{"formula": "interstitial oxygen in amorphous gallium zinc oxide (Ga:Zn = 1:5)", "case": "site average", "xc": "HSE06", "remark": "a learned potential made the glass; not checked against measurements; it may sooner change its charge at most sites; a lower hop is often missed", "lowest single-hop barrier (charge 0, the O-O bond passes to another pair of O) [eV]": 1.51}
{"formula": "bare Cu(110)", "case": "ordered monolayer of the carboxylic acid C13H26O2 (R-COOH → RCOO* + ½ H2, R = dodecyl)", "xc": "BEEF-vdW on rev-vdW-DF2 geometries", "remark": "this kind of calculation missed its lab check", "packing density with the lowest energy per molecule (out of 3.72, 4.46 and 5.58) [molecules/nm²]": 3.72}
{"formula": "BAs (F-43m) with Te on 3.12% of the As sites (1.1×10²¹ cm⁻³)", "case": "periodic array of neutral dopants, at the undoped r2SCAN lattice, no spin-orbit coupling", "xc": "LAK on r²SCAN geometries", "remark": "not checked against measurements", "shift on doping of the lowest level into which the conduction band edge splits [eV]": -0.123, "spectral weight of the lowest level into which the conduction band edge splits [%]": 74, "shift on doping of the second-lowest level into which the conduction band edge splits [eV]": -0.041, "spectral weight of the second-lowest level into which the conduction band edge splits [%]": 25}
{"formula": "sinoite (Si2N2O)", "case": "oxygen on the nitrogen site (O_N), spin state with total moment 0 μB for defect charge +1 and 1 μB for defect charge 0", "xc": "HISS", "remark": "one charge is never the lowest (negative U); one vibration describes it poorly; such barriers missed their lab check, and real ones can be far lower", "classical capture barrier from the configuration-coordinate curves (hole capture at charge 0) [eV]": 1.25}
{"formula": "zinc oxide ZnO", "case": "copper–aluminum complex (Cu_Zn–Al_Zn), charge 0, C1 symmetry, local vibrational mode: the 3rd highest of 7", "xc": "RPBE at r²SCAN's lattice", "remark": "its lab check passed, but had no case like this; the structure may be metastable in r2SCAN", "harmonic wavenumber [cm-1]": 673}
{"formula": "aluminum nitride AlN", "case": "vacancy–gallium complex (V_N–Ga_Al), spin state with total moment 1 μB for defect charge +2 and 0 μB for defect charge +1", "xc": "DD-r²SCAN + one-dimensional multiphonon theory with HSE06 coupling", "remark": "other routes probably dominate; such values missed their lab check badly, and real capture can be far faster", "direct multiphonon capture cross-section at 300 K (hole capture at charge +1) [cm²]": 2.3e-20}
{"formula": "aqueous cleavage of the Si-Ge bond of Si(OH)2-Ge on an edge of a ten-atom cage cut from silicon and capped with H, as on a (100) face, with Si elsewhere (a cluster model of SiGe) by HF", "case": "with 3 extra explicit water molecules and 1 M etchant, via an associative route", "xc": "ωB97M-V/SMD//B3LYP-D4", "remark": "this method missed its lab check; the change with temperature is unreliable; ωB97M-V's barriers for Ge and SiGe are far above those from measured etch rates", "Gibbs energy barrier at 80 °C (largest rise from the reactants or any minimum reached first) [kJ/mol]": 63.0, "log10 of the Eyring rate per bond in s⁻¹ (80 °C, 1 mol/L of etchant)": 3.5}
{"formula": "bare Ta(110) slab", "case": "O atom (bonded to C, and to 3 Ta of the surface) of intact adsorbed HCOOH, surface coverage 0.81 nm⁻²", "xc": "r²SCAN on r²SCAN+rVV10 geometries", "Bader charge of O (ground state) [e]": -1.25, "Bader charge of O (with the core hole, counting its charge) [e]": -0.79, "adsorbate's gain of Bader electrons with the core hole (which overstates the charge transfer)": 0.56}
{"formula": "NiSi (MnP-type) (110) twin GB with B interstitials", "case": "solute coverage of 1.47 nm⁻²", "xc": "RPBE", "remark": "not checked against measurements", "segregation energy from the same sort of site in bulk NiSi (negative if bound) (most stable site) [eV]": -0.42}
{"formula": "reaction Ir(hfac)(CO)2(g) + 5 HCOOH(g) → Ir(s) + 2 CO2(g) + 10 CO(g) + 5/2 H2(g) + 6 HF(g)", "case": "hfac: hexafluoroacetylacetonate", "xc": "CCSD(T) with measured sublimation enthalpies", "reaction enthalpy at 298 K [eV]": 2.43}
{"formula": "Al in place of Hf at the 180° domain wall on (010) in polar orthorhombic (Pca21) HfO2", "case": "with the tetragonal pattern kept and the polar layers in register, at +1% biaxial strain across the polar axis, charge -1, defect at (0, 0, 0) of the non-polar parent's cell, one defect per 53 Å² of wall, wall moving with oxygen staying in its cation tetrahedron", "xc": "r²SCAN on r²SCAN+rVV10 geometries", "remark": "not checked against measurements; uncorrected for its images' field, which can attract the wall", "barrier for the wall to step through the defect (easier direction) [eV]": 0.052, "barrier for the wall to step through the defect (harder direction) [eV]": 0.337, "highest overall climb for the wall to pass the defect (easier direction) [eV]": 0.859, "highest overall climb for the wall to pass the defect (harder direction) [eV]": 0.860}
{"formula": "gaseous Ru(CH3C(O)CHC(CH2)O)(acac)2", "case": "acac: acetylacetonate", "xc": "PW6B95-D3(BJ)//ωB97X-D3(BJ)", "remark": "the singlet is spin-contaminated, so the true gap may be twice this", "energy of the singlet relative to the triplet [kJ/mol]": 4.7}
{"formula": "α-In2Se3-type monolayer Al2S2Se (S-Al-S-Al-Se, bottom to top)", "case": "coherent reversal path at constant lattice, polar (tetrahedral site at bottom) form", "xc": "LDA", "remark": "not checked against measurements", "switching barrier (from the polar form) [meV per 5-atom cell]": 127.40, "switching barrier (back from the reversed form) [meV per 5-atom cell]": 69.92}
{"formula": "extra Ir atom in amorphous hydrogenated SiC (SiC:H) containing 42% H", "case": "average of the lowest-energy sites of the cells", "xc": "r²SCAN+rVV10 on r²SCAN geometries", "remark": "not checked against measurements; the glass is a bond-switching model; charge or spin leaves the guest in some cells", "transition level above valence band (+1/0) [eV]": 0.63, "transition level above valence band (0/-1) [eV]": 1.38}
{"formula": "tetragonal TiSrO3", "sg": "I4/mcm", "case": "cobalt incorporated on the titanium sublattice (Co_Ti), charge -1, spin 2, about C1 symmetry, nucleus: Ti with 6 O at 1.84 to 2.04 Å, 3.87 Å from the atom with the most spin, mean of 3 alike", "xc": "DD-PBE0 on HSE06 geometries", "remark": "the ground state is unsure; some of the distortion may be the host's own", "net spin on the atom (in its Voronoi cell) [electrons]": 0.013}
{"formula": "monoclinic tungsten oxide WO3", "sg": "P21/c", "case": "ruthenium interstitial defect (Ru_i), chemical potentials referenced to the elemental phases", "xc": "HSE06", "remark": "a lower state may be missing; a hybrid suits this metal reservoir poorly; not checked against measurements", "formation energy with Fermi level in mid gap [eV]": -1.84, "most stable charge with Fermi level in mid gap [e]": 4, "formation energy with Fermi level at valence band top (charge +5) [eV]": -9.57, "formation energy with Fermi level at valence band top (charge +4) [eV]": -8.17, "formation energy with Fermi level at valence band top (charge +3) [eV]": -6.12, "formation energy with Fermi level at valence band top (charge +2) [eV]": -3.62}
{"formula": "cubic Al", "sg": "Fm-3m", "case": "copper impurity atom on the (111) facet, surface: vicinal (332) (unreconstructed), step: B (close-packed, triangular microfacet), terrace width: 13.1 Å, line density: 1 Cu/8.5 Å of step, site: substitutional Cu_Al in the step edge", "xc": "PBEsol", "height above the unrelaxed step edge [Å]": -0.40, "offset from the unrelaxed step edge towards the lower terrace [Å]": -0.43, "shortest Cu-Al distance [Å]": 2.43}
{"formula": "cubic SiC", "sg": "F-43m", "case": "Nb substituting for Si at the C core of a 90° Shockley partial, Burgers vector 1/6⟨112⟩, line along ⟨110⟩, glide plane (111), core structure: glide set, with the double-period reconstruction, one defect per 12.3 Å of line", "xc": "r2SCAN", "remark": "not checked against measurements", "transition level above the bulk valence band (+1/0, at the core) [eV]": 0.81, "transition level above the bulk valence band (0/-1, at the core) [eV]": 1.20}
{"formula": "NbP", "sg": "I41md", "case": "free-standing 0.66 nm thick (112) film, 6 atomic layers, unlike faces with the top one Nb-terminated, with 3.4 F atoms/nm² adsorbed in an ordered layer on the top face, 300 K, current along [1-10]", "xc": "RPBE on rescaled r²SCAN geometries", "remark": "not checked against measurements; functionals differ widely on its moments", "ballistic conductance per width [G₀/nm]": 2.80, "ballistic conductance per cross-sectional area [×10¹⁵ S/m²]": 0.329, "ratio to the bulk's ballistic conductance per area": 4.80, "ratio to the bulk's conductivity (at the same constant relaxation time)": 1.84, "share of the ballistic conductance in the majority spin channel [%]": 58, "ratio to the clean film's ballistic conductance (along the same crystal direction)": 0.804}
{"formula": "amorphous In-Zn oxide (In:Zn = 1:5)", "case": "In atom (bonded to 5 O at 2.07 to 2.28 Å), defect-free, quenched sample 4", "xc": "LAK on r²SCAN geometries", "remark": "such values missed their lab check, which had only other elements; a learned potential made the glass; the sign means little, as η is near 1", "quadrupole coupling C_Q of ¹¹⁵In [MHz]": -94}
{"formula": "B in fcc Ag at the Σ = 11 symmetric tilt boundary, GB plane (113), rotation axis [1-10]", "case": "area per solute atom of 0.70 nm²", "xc": "r2SCAN", "remark": "not checked against measurements", "free-surface segregation energy from an interstitial site in bulk Ag (negative if bound) (solute at its most stable site on either fracture surface) [eV]": -0.23}
{"formula": "the aqueous cleavage of the Si-Si bond of Si(OH)2-Si on an edge of a ten-atom cage cut from silicon and capped with H, as on a (100) face (a cluster model of silicon) by NH2O⁻", "case": "3 further explicit waters, etchant at 1 mol/L, associative path", "xc": "PBE0-D3(BJ)/SMD//B3LYP-D4", "remark": "this method missed its lab check; in ωB97M-V/SMD it lies below a neighboring minimum, so is no barrier from that side", "Gibbs energy of the second transition state relative to the separated reactants (Si-Si breaks, 25 °C) [kJ/mol]": -7.6}
{"formula": "amorphous InGaZnO4 (cooled at 3 K/ps)", "case": "O atom (bonded to 1 In, 1 Ga and 2 Zn; 3.63 Å from the defect) at an O vacancy holding one H (charge -1; as H on metal; the missing O was bonded to 1 In, 1 Ga and 1 Zn; nearest metals Zn at 1.7 Å, In at 2.0 Å, Ga at 2.6 Å, Ga at 3.4 Å and Ga at 3.6 Å)", "xc": "r2SCAN", "remark": "not checked against measurements; a learned potential made the glass; metals trap two of the electrons, and in HSE06 such forms are almost never as stable as charge +1; without the cell's charged background, about 0.2 eV higher per unit of positive charge; with the core hole its sign may differ", "initial-state O 1s binding-energy shift (relative to its element's mean in the defect-free film) [eV]": -0.41, "initial-state O 1s binding-energy shift (relative to the same atom without the defect) [eV]": -0.14}
{"formula": "sapphire (Al2O3)", "case": "yttrium–magnesium complex (Y_Al–Mg_Al), charge +1, spin 1, about C1 symmetry, nucleus: Al with 6 O at 1.80 to 2.13 Å, 2.13 Å from the atom with the most spin", "xc": "HSE06", "quadrupole coupling eQVzz/h of ²⁷Al [MHz]": 6.97, "field-gradient asymmetry η": 0.32, "net spin on the atom (in its Voronoi cell) [electrons]": -0.013, "net s spin on the atom (in its PAW sphere) [electrons]": -0.003, "net p spin on the atom (in its PAW sphere) [electrons]": -0.006, "net d spin on the atom (in its PAW sphere) [electrons]": -0.003}
{"formula": "acetic acid adsorbed on α-cristobalite SiO2(101) with 4.9 Cl per nm²", "case": "coverage 0.61 × 10¹⁴ cm⁻², molecular state", "xc": "r²SCAN+rVV10", "shortest hydrogen bond (O-H···Cl, from the adsorbate's H to the acceptor) [Å]": 2.51, "largest change in C-O bond length on adsorption [Å]": -0.012, "largest change in O-H bond length on adsorption [Å]": 0.004, "largest change in C-C bond length on adsorption [Å]": -0.002}
{"formula": "baddeleyite-type HfO2", "case": "tungsten–silicon complex (W_Hf–Si_Hf), charge 0, spin 1, about C1 symmetry, nucleus: Hf with 7 O at 2.03 to 2.30 Å, 3.32 Å from the atom with the most spin", "xc": "HSE06", "net spin on the atom (in its Voronoi cell) [electrons]": 0.004, "net s spin on the atom (in its PAW sphere) [electrons]": 0.001, "net d spin on the atom (in its PAW sphere) [electrons]": 0.003}
{"formula": "single-layer GaSe stacked on polar single-layer In2Te3 with the α-In2Se3 structure", "case": "2×2 overlayer on a (√3×√3)R30° polar substrate strained to fit, octahedral side up, substrate P↓ (away from GaSe)", "xc": "r²SCAN+rVV10", "remark": "not checked against measurements", "interlayer binding energy [meV/Å²]": 12.08, "interlayer spacing between the facing atomic planes [Å]": 3.630, "electrostatic potential step (vacuum above minus below) [V]": -0.924, "electron transfer from the polar layer to GaSe [×10¹² cm⁻²]": -1.50}
{"formula": "short-circuited W(110)/ZrO2(001)/W(110) capacitor with a polar Pca2_1 film", "case": "8 cation planes thick, bcc W strained to fit the film, abrupt single-domain model, polarization counted from cubic fluorite, with 1/2 O added and 1/2 H added for each outermost cation at its top interface, polarized toward the top interface, at the interface that the polarization points toward", "xc": "r²SCAN+rVV10", "remark": "not checked against measurements", "areal density of contacts from the film's H to the electrode's W [per nm²]": 5.0, "shortest length of contacts from the film's H to the electrode's W [Å]": 1.77, "mean length of contacts from the film's H to the electrode's W [Å]": 1.91, "areal density of contacts from the film's O to the electrode's W [per nm²]": 18.8, "shortest length of contacts from the film's O to the electrode's W [Å]": 2.02, "mean length of contacts from the film's O to the electrode's W [Å]": 2.16}
{"formula": "solid Pb(C4H10NS)2 (SMILES of C4H10NS: CN(C)CC[S-])", "case": "molecular solid, space group P212121, 4 formula units in the primitive cell", "xc": "rev-vdW-DF2", "remark": "this method missed its lab check on differences between like compounds; melting and decomposition are ignored; this method overstates metal-organics' vapor pressures, on average over tenfold; this functional's sublimation energies depend on the pseudopotentials", "log10 of the vapor pressure in Pa (25 °C)": -5.4, "log10 of the vapor pressure in Pa (125 °C)": 0.1, "log10 of the vapor pressure in Pa (175 °C)": 1.9, "log10 of the vapor pressure in Pa (225 °C)": 3.3, "sublimation temperature at a vapor pressure of 1 Torr [K]": 456}
{"formula": "β-Si3N4(0001) slab terminated by 6.0 OH and 6.0 NH per square nanometer of surface", "case": "C atom (in C12H33N4Zr; bonded to 2 H, N and C; C-N 1.45 Å, C-C 1.52 Å; one of 3 alike) of reacted Zr(NEtMe)4 (turned into C12H33N4Zr (with H from the slab, on O)), surface coverage 0.67 nm⁻²", "xc": "HSE06 ΔSCF on r²SCAN+rVV10 geometries", "remark": "its lab check passed, but had no case like this; the surface is metastable, as it has a lower form; other products may be lower", "core-level C 1s binding energy (from the vacuum level of the adsorbate-free surface, calibrated to one measured line) [eV]": 290.63}
{"formula": "Si0.5Ge0.5(100), with OH on each dimer's Si and H on its Ge, on alternate sides of the row", "case": "etch step (*GeH)(*Si)2Si(OH) + HF(g) + HF(g) → (*GeH)(*Si)2SiF + HF(g) + H2O(g) (HF replacing OH, with a second HF as the proton's relay), at the Si that starts bonded to O at 1.66, Si at 2.35, Si at 2.36 and Ge at 2.47 Å, whose 1.66 Å bond breaks, 1.22 nm² cell", "xc": "HSE06-D3(BJ)//r²SCAN+rVV10", "remark": "its k-points omit Γ, so the gap may be too wide; one random arrangement of the alloy", "calculated gap of the thin slab with its surface states (before the step) [eV]": 1.89, "highest occupied level of the slab (before the step, relative to vacuum) [eV]": -4.99, "lowest unoccupied level of the slab (before the step, relative to vacuum) [eV]": -3.10, "calculated gap of the thin slab with its surface states (at the transition state) [eV]": 1.85, "calculated gap of the thin slab with its surface states (after the step, with any gaseous product gone) [eV]": 1.88, "highest occupied level of the slab (after the step, with any gaseous product gone, relative to vacuum) [eV]": -5.26}
{"formula": "bare Pd(111) slab", "case": "C atom (bonded to O and Mo, and to Pd of the surface; one of 2 alike) of intact adsorbed Mo(CO)6, surface coverage 0.95 nm⁻²", "xc": "r²SCAN+rVV10", "remark": "at best metastable, as a reacted form is lower", "bond length C-O [Å]": 1.17, "bond length C-Mo [Å]": 2.26, "bond length C-Pd (to the surface) [Å]": 1.96, "height above the adsorbate-free surface's top heavy atom [Å]": 2.1}